Computed values

| Compound | Symmetry | Case | Functional | Remark | Result |
|---|---|---|---|---|---|
| AgSb2Te4 | R-3m | sheet, 1-layer | optB88-vdW | - | workfunction 5.0 eV |
| B4CoFe11 | Pm | - | PET-OMat-S (machine-learned potential) | - | polycrystalline shear modulus in the Voigt-Reuss-Hill approximation 104.0 GPa; Hill-averaged Young's modulus 262.4 GPa; highest phonon frequency at q = 0 for the cell used in the calculation 627.8 cm-1; mixing enthalpy with respect to Pnma Fe3B and Pnma Co3B -0.434 meV/atom; Poisson's ratio ν_H in the Hill approximation 0.262; polycrystalline longitudinal sound velocity 6.493 km s⁻¹ |
| Pd2Pt5Zn | I4/mmm | Au atom occupying a Pt lattice site (next to 8 Pt and 4 Zn), 1 of 25 replaced | DFT (LDA) | doubtful: it includes the strain energy of another functional's geometry | substitution energy 0.5 eV |
| Ag2Al4Cu (110) | Imm2 | 11.3 Å thick film | hybrid DFT (HSE06) | - | calculated energy band gap 0.0 eV |
| HfTe6TiZr | P3m1 | neutral Te vacancy (site 1 of 6), 36-atom cell, chemical potentials of the pure elements | PET-OMAD-S (machine-learned potential) | doubtful: it includes the strain energy of another functional's geometry | defect formation enthalpy ΔH_f 2.8 eV |
| K4P2PdS8 | P-1 | Te atom occupying a S lattice site (site 1 of 4), doped with 12.5% tellurium | DFT (r2SCAN) | - | lattice constant a 6.407 Å; unit-cell edge length b 7.049 Å; lattice constant c 9.239 Å; mean distance between the dopant and its 2 nearest neighbours 2.547 Å; per-atom volume change ΔV/V_0 4.017 % |
| lithium peroxide (LiO) | Pnma | (001) facet, 12.3 Å thick film | DFT (PBEsol) | - | conduction band minimum below the vacuum level 2.4 eV |
| In2S3 | R-3c | (11-20) surface, 9.9 Å film | MACE-MPA-0 (machine-learned potential) | - | surface energy 0.4 J m⁻² |
| Ba2BrH3 | P-3m1 | S atom occupying a Br lattice site, 1 of 9 replaced | B1WC | doubtful: the k-mesh, or the interpolation on it, may be too coarse | calculated maximum gap around the Fermi energy 2.429 eV; cell spin magnetic moment 1 Bohr magnetons; highest spin moment of any atom 0.037 Bohr magnetons |
| CoNi3Pt4 | P1 | - | hybrid DFT (HSE06) | doubtful: it includes the strain energy of another functional's geometry | formation energy per atom -0.3 eV atom⁻¹ |
| RuBi2 | Pnnm | - | WC | - | electronic density of states near the Fermi level (within about 0.4 eV) 0.463 states/eV per atom |
| CuF6Ge | P-1 | - | DFT (PBEsol) | - | highest spin moment of any atom 0.750 Bohr magnetons |